Calculated properties

Crystal & System & Functional & Remark & Result \\
\hline
interstitial H in amorphous In-Ga-Sn-Zn oxide (In:Ga:Sn:Zn = 2:1:1:2) & - & HISS & a learned potential made the glass; not checked against measurements; only 9 of 18 sites gave a value; in r2SCAN it would probably ionise first at some sites; a larger cell would probably lower r2SCAN's barrier at most sites & std. dev. over sites of the lowest single-hop barrier, H from metal to hydroxyl, charge -1 0.37 eV \\
added silver atom in borosilicate glass with B:Si = 4:15 & total cell charge -1, mean over cells of the lowest-energy site & r²SCAN & this method missed its lab check; the glass is a bond-switching model & shortest Ag–X distance (X = any atom) 2.25 angstrom \\
V_O–H complex near the SiO$_{2}$/polar GaN interface & 2.5 Å into amorphous SiO$_{2}$ from interface 1 (Ga face, (0001), of GaN) & r²SCAN & one site in one model; shallow levels aren't counted; the passivant doesn't stay bonded at the defect; the defect moves or rebonds away from this site & lowest-energy charge state with the Fermi level at the GaN valence band edge 3 e; equilibrium charge state with E$_{F}$ at the conduction band edge of GaN -1 e \\
non-crystalline In-Ga oxide of metal composition In:Ga = 1:5 & Ga atom (bonded to 4 O; 3.87 Å from the defect) at an O vacancy holding one H (charge -1; as H on metal; the missing O was bonded to 3 Ga; nearest metals Ga at 1.7 Å, Ga at 1.8 Å, Ga at 2.2 Å, In at 3.2 Å and Ga at 3.4 Å) & r²SCAN & such values missed their lab check; a learned potential made the glass; metals trap two of the electrons, and in HSE06 such forms are almost never as stable as charge +1 & ⁷¹Ga NMR quadrupolar coupling parameter C_Q 20.3 MHz; quadrupolar asymmetry parameter η$_{Q}$ 0.43 \\
cubic gallium phosphide & Mg-H pair (Mg$_\text{Ga}$–H$_\text{i}$), charge -1, spin 1/2, about Cs symmetry, nucleus: Ga with 4 P at 2.34 to 2.37 Å and 1 H at 2.61 Å, 3.88 Å from the atom with the most spin, mean of 2 alike & DD-PBE0 on HSE06 geometries & this charge is never the stable one & spin density integrated over the atom's Voronoi cell 0.011 electrons \\
bare diamond(100) surface in its (2×1) symmetric-dimer reconstruction & etch step XeF2(g) → F (on 1 C) + XeF (on 1 C) (XeF2 breaking its Xe-F bond), A$_{cell}$ = 1.01 nm² & RPBE//r2SCAN+rVV10 & not checked against measurements; its electronic state is in doubt; r2SCAN+rVV10's magnetism here may be an artefact & activation energy from the adsorbed state -0.05 eV; saddle-point energy relative to the separated-reactant asymptote 0.16 eV; backward barrier 1.77 eV; largest energy rise from any state to a later one on the reaction profile (overall barrier) 0.21 eV \\
reconstructed bare β-Si$_{3}$N$_{4}$(0001) & one impact of a neutral 5 eV Cl atom, incidence: normal, impact parameters: 1.78 Å (N, 0.8 Å deep) and 0.46 Å (Si, 1.9 Å deep), slab temperature: 0 K, depth origin: topmost host atom, positive downward & r2SCAN molecular dynamics & the total energy wasn't well conserved; one trajectory, not a mean & potential energy change at 80.2 fs 1.01 eV; potential energy change at 97.5 fs -0.26 eV; potential energy change at 115 fs -0.62 eV; potential energy change at 136.6 fs -0.45 eV; potential energy change at 189.9 fs -0.05 eV; potential energy change at 232 fs 0.25 eV \\
alpha-gallium nitride & Ir at an interstitial site (Ir$_\text{i}$), charge 0, spin 1/2, about Cs symmetry, nucleus: Ga with 4 N at 1.95 to 1.99 Å and 1 Ir at 2.58 Å, 2.58 Å from the atom with the most spin, mean of 2 alike & PBEsol on HSE06 geometries & the isotropic part lacks core polarization & ⁶⁹Ga isotropic hyperfine coupling -13.4 MHz; dipolar hyperfine coupling T(⁶⁹Ga) (A∥ = A$_{iso}$ + 2T) 0.61 MHz \\